cubic zinc sulfide(110) slab, d_slab = 17.0 Å by PBEsol -> avg. NN distance rNN 2.294 angstrom, height difference between the highest and lowest nuclei in the film 15.45 angstrom, minimum interatomic distance 2.246 angstrom
3C-germanium carbide, neutral C_{i} center, simulation box of 54 atoms by PBE -> maximum change in position of a host atom 0.667 angstrom
CoFeNiPd [Pmmm, no. 47] by PBE -> D(E) averaged from about 0.4 eV below to about 0.4 eV above EF 0.773 states/eV per atom, spin polarization near EF -53.55 %, largest local spin magnetic moment μ_spin 2.846 μ_B
fcc Fe [Fm-3m], (001) surface, 3.5 Å film by PBEsol (remark: not the ground state) -> calculated bandgap energy 0.0 eV [experiment: bulk Fe (gamma, Fm-3m): band gap = 0 eV (metallic, no gap)]
CdSeTeZn [R3m, no. 160] by LDA -> volume per atom 28 Å^3/atom
MoNbS2Se2 [P-6m2, no. 187], neutral Nb_{Mo} center, vs. pure elements, 24 atoms/cell by PBE+D3(BJ) -> defect formation energy -0.3 eV
CoMnPd2 [Pmmm, no. 47] by PBE -> D(E) averaged from about 0.2 eV below to about 0.2 eV above EF 0.834 states/eV per atom, Fermi velocity averaged over the Fermi surface 3.036 10⁵ m/s, spin polarization near EF -64.28 %, largest local spin magnetic moment μ_spin 3.747 μ_B
LiAsF6 [R-3], Ru substituting for As, 1 in 4 by PBE -> cell parameter a 5.246 angstrom, cell parameter along the c axis 13.38 angstrom, avg. dopant–NN distance (6 neighbors) 1.880 angstrom, relative change in volume per atom 2.528 %
orthorhombic CaTiO3 [Pnma], (001) surface, 10.7 Å film by PBEsol -> ionization potential (IP) 6.2 eV
In3GaP2As2 [Pmm2], neutral In-on-P antisite (next to 2 Ga and 2 In), 32-atom cell, from the pure elements by PBEsol -> defect formation energy 1.9 eV
C2Ge3Si5(100) slab [Imm2, no. 44], d_slab = 5.2 Å by LDA (remark: doubtful: it includes the strain energy of another functional's geometry) -> surface energy γ 1.3 J m⁻²
Al2Ga3P5(11-20) slab [R3m, no. 160], d_slab = 7.8 Å by optB88-vdW (remark: doubtful: it includes the strain energy of another functional's geometry) -> surface energy γ 1.0 J m⁻²
GaAl6P7 [Cm], neutral Al vacancy (site 5 of 6), 42-atom cell, from the pure elements by LDA (remark: doubtful: it includes the strain energy of another functional's geometry) -> defect formation energy 5.4 eV
trigonal dititanium carbide(11-20) slab [R-3m, no. 166], d_slab = 4.6 Å by PBE -> electron work function 3.3 eV
AsBiS2Sb2Te4 [Cm, no. 8] by LDA -> energy of mixing ΔE_mix (reference states: BiSbSTe2 and AsSbSTe2, both in space group C2/m) -2.790 meV/atom
Al5As3P2 [R3m, no. 160], neutral V_{As} center (site 3 of 3), simulation box of 40 atoms by PBEsol -> average outward displacement of the defect's nearest neighbors -0.250 angstrom, maximum change in position of a host atom 0.527 angstrom